1. monoclinic Hf<sub>2</sub>TiC<sub>2</sub> [C2/m, #12]: r2SCAN E<sub>f</sub> -0.87 eV atom⁻¹
2. ullmannite-type IrSbSe: G0W0 with spin-orbit coupling calculated bandgap energy 1.64 eV
3. β-AgAlO<sub>2</sub>(100) surface: r2SCAN surface energy 1.28 J m⁻²
4. monoclinic Mg<sub>2</sub>HgTe<sub>3</sub> [Cc, #9]: r²SCAN+rVV10 mass per unit volume 5.17 g/cm³, E<sub>hull</sub> (compound itself excluded from the hull) 12 meV/atom, energy of cohesion 2.69 eV atom⁻¹